DFT results

Crystal, System, Theory, Remark, Result
free pair of neutral antimony and cesium atoms, "lowest electronic state found, the interaction energy over the bare nuclei's repulsion", scalar-relativistic r2SCAN, not checked against measurements, ratio of the interatomic potential to the unscreened nuclear Coulomb repulsion at 0.8 Å 0.0157; ratio of the interatomic potential to the unscreened nuclear Coulomb repulsion at 0.9 Å 0.0113; ratio of the interatomic potential to the unscreened nuclear Coulomb repulsion at 1 Å 0.00813; ratio of the interatomic potential to the unscreened nuclear Coulomb repulsion at 1.1 Å 0.00594; ratio of the interatomic potential to the unscreened nuclear Coulomb repulsion at 1.2 Å 0.00443; ratio of the interatomic potential to the unscreened nuclear Coulomb repulsion at 1.3 Å 0.00335
free pair of neutral hydrogen and ruthenium atoms, "lowest electronic state found, the interaction energy over the bare nuclei's repulsion", scalar-relativistic r2SCAN, not checked against measurements, ratio of the interatomic potential to the unscreened nuclear Coulomb repulsion at 0.6 Å 0.0557; ratio of the interatomic potential to the unscreened nuclear Coulomb repulsion at 0.7 Å 0.0360; ratio of the interatomic potential to the unscreened nuclear Coulomb repulsion at 0.8 Å 0.0227; ratio of the interatomic potential to the unscreened nuclear Coulomb repulsion at 0.9 Å 0.0135; ratio of the interatomic potential to the unscreened nuclear Coulomb repulsion at 1 Å 0.00685; ratio of the interatomic potential to the unscreened nuclear Coulomb repulsion at 1.1 Å 0.00209
free pair of neutral beryllium and germanium atoms, "lowest electronic state found, the interaction energy over the bare nuclei's repulsion", scalar-relativistic r2SCAN, not checked against measurements, ratio of the interatomic potential to the unscreened nuclear Coulomb repulsion at 0.1 Å 0.488; ratio of the interatomic potential to the unscreened nuclear Coulomb repulsion at 0.125 Å 0.424; ratio of the interatomic potential to the unscreened nuclear Coulomb repulsion at 0.15 Å 0.369; ratio of the interatomic potential to the unscreened nuclear Coulomb repulsion at 0.2 Å 0.279; ratio of the interatomic potential to the unscreened nuclear Coulomb repulsion at 0.25 Å 0.215; ratio of the interatomic potential to the unscreened nuclear Coulomb repulsion at 0.3 Å 0.171
free pair of neutral tungsten and lead atoms, "lowest electronic state found, the interaction energy over the bare nuclei's repulsion", scalar-relativistic r2SCAN, not checked against measurements, ratio of the interatomic potential to the unscreened nuclear Coulomb repulsion at 1 Å 0.00400; ratio of the interatomic potential to the unscreened nuclear Coulomb repulsion at 1.1 Å 0.00283